First-principles data

PBE+D3(BJ) gives an atomically thin sheet of ZrS2 (bilayer, 180° twist, S on top of Zr) a lattice constant a of 3.638 Å, a mean nearest-neighbour (NN) spacing of 2.557 Å, an out-of-plane distance between the outermost atoms of 8.735 Å and a center-to-center interlayer distance of 5.817 Å.
PBE+D3(BJ) gives an atomically thin sheet of CdF2 a lattice constant a of 3.542 Å, a mean nearest-neighbour (NN) spacing of 2.281 Å and an out-of-plane distance between the outermost atoms of 2.021 Å.
PBE+D3(BJ) gives a sheet of NbS2 (two layers, turned 180°, S over Nb) a lattice constant a of 3.305 Å, a mean nearest-neighbour (NN) spacing of 2.467 Å, an out-of-plane distance between the outermost atoms of 9.129 Å and a center-to-center interlayer distance of 5.993 Å.
rev-vdW-DF2 predicts that an atomically thin sheet of PbBr2 (2L, θ = 0°, Br aligned over a deeper Br atom) has a lattice constant a of 4.398 Å, a mean nearest-neighbour (NN) spacing of 3.058 Å, an out-of-plane distance between the outermost atoms of 9.741 Å and a center-to-center interlayer distance of 6.335 Å.
PBE+D3(BJ) predicts that an atomically thin sheet of MoSTe (bilayer, 180° twist, S on top of Mo) has a lattice constant a of 3.317 Å, a mean nearest-neighbour (NN) spacing of 2.516 Å, an out-of-plane distance between the outermost atoms of 9.824 Å and a center-to-center interlayer distance of 6.434 Å.
PBE+D3(BJ) predicts that an atomically thin sheet of InPN2 (two monolayers stacked with a 180° twist, nitrogen over hollow sites) has a lattice constant a of 2.989 Å, a mean nearest-neighbour (NN) spacing of 1.812 Å, an out-of-plane distance between the outermost atoms of 10.95 Å and a center-to-center interlayer distance of 7.220 Å.
PBE+D3(BJ) gives a sheet of ZrAsBr a lattice constant a of 3.785 Å, a mean nearest-neighbour (NN) spacing of 2.693 Å and an out-of-plane distance between the outermost atoms of 3.284 Å.
PBE+D3(BJ) predicts that an atomically thin sheet of Bi2Se2Te (parallel bilayer, Se-on-Bi stacking) has a lattice constant a of 4.203 Å, a mean nearest-neighbour (NN) spacing of 2.939 Å, an out-of-plane distance between the outermost atoms of 17.38 Å and a center-to-center interlayer distance of 10.08 Å.
PBE+D3(BJ) predicts that an atomically thin sheet of GaSe (2L, parallel orientation, Se eclipsing Se) has a lattice constant a of 3.767 Å, a mean nearest-neighbour (NN) spacing of 2.461 Å, an out-of-plane distance between the outermost atoms of 13.41 Å and a center-to-center interlayer distance of 8.591 Å.
PBE+D3(BJ) predicts that an atomically thin sheet of Ga2SeS (parallel bilayer, S-on-Se stacking) has a lattice constant a of 3.689 Å, a mean nearest-neighbour (NN) spacing of 2.419 Å, an out-of-plane distance between the outermost atoms of 13.24 Å and a center-to-center interlayer distance of 8.486 Å.
PBE+D3(BJ) predicts that an atomically thin sheet of Ce2TeI2 (parallel bilayer, I-on-Te stacking) has a lattice constant a of 4.349 Å, a mean nearest-neighbour (NN) spacing of 3.145 Å, an out-of-plane distance between the outermost atoms of 18.58 Å and a center-to-center interlayer distance of 10.91 Å.
PBE+D3(BJ) predicts that a sheet of CdI2 (two layers, parallel, I over Cd) has a lattice constant a of 4.240 Å, a mean nearest-neighbour (NN) spacing of 2.999 Å, an out-of-plane distance between the outermost atoms of 10.35 Å and a center-to-center interlayer distance of 6.884 Å.
DFT-PBEsol gives Hf2N (P42/mnm) a lattice constant a of 5.294 Å, a c of 3.226 Å, a D_calc of 13.62 g cm⁻³, a mean nearest-neighbour (NN) spacing of 2.212 Å and a mean interatomic distance between hafnium and its 3 nearest neighbouring atoms of 2.220 Å.
PBE+D3(BJ) gives a sheet of InGaSTe (two layers, turned 180°, S over Ga) a lattice constant a of 3.988 Å, a mean nearest-neighbour (NN) spacing of 2.600 Å, an out-of-plane distance between the outermost atoms of 13.28 Å and a center-to-center interlayer distance of 8.207 Å.
r²SCAN+D3(BJ) predicts that an atomically thin sheet of InGaS2 (parallel-stacked bilayer with S in the hollow position) has a lattice constant a of 3.711 Å, a mean nearest-neighbour (NN) spacing of 2.429 Å, an out-of-plane distance between the outermost atoms of 12.95 Å and a center-to-center interlayer distance of 8.049 Å.
rev-vdW-DF2 predicts that an atomically thin sheet of MoTe2 (2L, parallel orientation, Te eclipsing Te) has a lattice constant a of 3.544 Å, a mean nearest-neighbour (NN) spacing of 2.736 Å, an out-of-plane distance between the outermost atoms of 11.46 Å and a center-to-center interlayer distance of 7.831 Å.
DFT-r2SCAN gives HfTiNb2N4 (P2/m) a lattice constant a of 5.365 Å, a b of 3.096 Å, a c of 5.432 Å, a D_calc of 9.124 g cm⁻³, a mean nearest-neighbour (NN) spacing of 2.172 Å and a lattice angle β of the conventional cell of 109.2 degrees.
DFT-PBEsol gives BaSrPt2As2 (P-3m1) a lattice constant a of 4.270 Å, a c of 9.246 Å, a D_calc of 8.700 g cm⁻³, a mean nearest-neighbour (NN) spacing of 2.765 Å and a mean interatomic distance between arsenic and its 3 nearest neighbouring atoms of 2.466 Å.
DFT-PBEsol predicts that ScAlN2 (P3m1) has a lattice constant a of 3.327 Å, a c of 5.118 Å, a D_calc of 3.383 g cm⁻³, a mean nearest-neighbour (NN) spacing of 1.940 Å and a mean interatomic distance between aluminum and its 4 nearest neighbouring atoms of 1.955 Å.
PBE+D3(BJ) predicts that an atomically thin sheet of InGaSeTe (parallel-stacked bilayer with Se in the hollow position) has a lattice constant a of 4.041 Å, a mean nearest-neighbour (NN) spacing of 2.639 Å, an out-of-plane distance between the outermost atoms of 13.62 Å and a center-to-center interlayer distance of 8.382 Å.
r²SCAN+rVV10 predicts that SnGeSeTe (Pm) has a lattice constant a of 4.721 Å, a b of 4.106 Å, a c of 11.58 Å, a D_calc of 5.888 g cm⁻³, a mean nearest-neighbour (NN) spacing of 2.702 Å and a lattice angle β of the conventional cell of 90.31 degrees.
r²SCAN+D3(BJ) gives an atomically thin sheet of TaS2 (2L, θ = 0°, S aligned over a deeper S atom) a lattice constant a of 3.368 Å, a mean nearest-neighbour (NN) spacing of 2.466 Å, an out-of-plane distance between the outermost atoms of 8.969 Å and a center-to-center interlayer distance of 5.932 Å.
DFT-PBEsol predicts that CdZnTe2 (P3m1) has a lattice constant a of 4.424 Å, a c of 7.332 Å, a D_calc of 5.785 g cm⁻³, a mean nearest-neighbour (NN) spacing of 2.682 Å and a mean interatomic distance between cadmium and its 4 nearest neighbouring atoms of 2.783 Å.
PBE+D3(BJ) gives an atomically thin sheet of GeSSe (bilayer, 180° twist, S on top of Ge) a lattice constant a of 3.504 Å, a mean nearest-neighbour (NN) spacing of 2.480 Å, an out-of-plane distance between the outermost atoms of 8.746 Å and a center-to-center interlayer distance of 5.829 Å.